Calculated properties

Compound & System & Method & Remark & Maximum energy along the proposed reaction path, relative to the adsorbed reactant [eV] & Highest energy on the proposed pathway, relative to the vapour-phase reactant [eV] \\
\hline
the reaction CuI* → Cu* + I* on Al-terminated θ-CuAl2(001) precovered with 6.8 CH3 per nm² & 1.46 nm² cell & rev-vdW-DF2 & this method missed its lab check on clean surfaces' barriers; the surface itself rearranges; the layer rearranges into a higher form than its reference, and a lower one may exist; no saddle, as the path falls straight to the products & 0.15 & -2.71 \\